DFT results

## In2O3 with an amorphous structure, In atom (bonded to 6 O; 3.54 Å from the defect) at interstitial H (charge +1; as a hydroxyl; nearest metals In at 2.6 Å, In at 2.6 Å, In at 2.6 Å, In at 3.1 Å and In at 3.5 Å)
HSE06 on r²SCAN geometries results
remark: such values missed their lab check, which had only other elements; a learned potential made the glass
¹¹⁵In NMR quadrupolar coupling parameter C_Q: 141 MHz

## alpha-quartz silicon dioxide in P3221, Sn_Si center, charge -1, spin 1/2, about C1 symmetry, nucleus: O with 2 Si at 1.61 to 1.62 Å, 3.33 Å from the atom with the most spin
HSE06 results
remark: a lower, rearranged state exists
¹⁷O isotropic hyperfine coupling constant: -20.1 MHz
¹⁷O axial hyperfine parameter b with A∥ = a + 2b: -1.84 MHz
CQ(¹⁷O): -5.51 MHz
quadrupolar asymmetry parameter ηQ: 0.21
spin density integrated over the atom's Voronoi cell: 0.037 electrons
site-projected net spin of s character (PAW sphere): 0.002 electrons

## β-Si3N4(0001) with 6.0 NH2 and 6.0 NH per nm², etch step (*N)2(*NH)SiF + H2O(g) → (*N)2SiF(OH)···*NH2 (H2O adding across the Si-N back bond (to *NH)), 1.50 nm² cell
RPBE//r²SCAN+rVV10 results
remark: r2SCAN+rVV10 missed its lab check on barriers
energy barrier from the adsorbed state: 2.11 eV
saddle-point energy relative to the separated reactants: 1.96 eV
Ea,rev: 0.72 eV

## H-passivated Si(100)-2×1 with each dimer atom bonded to one H, reaction Si-H* + SiH4 → Si-SiH3* + H2, 1.18 nm² slab cell, gas phase at 10 Pa
transition-state theory on ωB97M-V//r²SCAN+rVV10 results
remark: r2SCAN+rVV10 missed its lab check on sticking probabilities; with estimated vibrations
log10 of the net rate per site in s⁻¹ at 150 °C, for this reaction in the absence of competing ones: -28.9
log10 of the net rate per site in s⁻¹ at 250 °C, for this reaction in the absence of competing ones: -22.9
log10 of the net rate per site in s⁻¹ at 350 °C, for this reaction in the absence of competing ones: -18.9
log10 of the net rate per site in s⁻¹ at 450 °C, for this reaction in the absence of competing ones: -15.9